Task: estimate the PBEsol result for the lanthanum yttrium tantalum oxide LaY$_{4}$Ta$_{2}$O$_{12}$ [Cm].
Answer: E$_{form}$ -3.39 eV atom⁻¹

Q: What does BEEF-vdW give for Au$_{2}$AgIn intermetallic [C2/m]?
A: The E$_{form}$ is -0.10 eV atom⁻¹.

Q: What does GAM give for the barium gold arsenide Ba$_{2}$AuAs [Fm$\bar{3}$m]?
A: The E$_{form}$ is -0.69 eV atom⁻¹.

Task: estimate the SG4 result for SrAgIn intermetallic [C2/m] (remark: doubtful: it includes the strain energy of another functional's geometry).
Answer: E$_{form}$ -0.34 eV atom⁻¹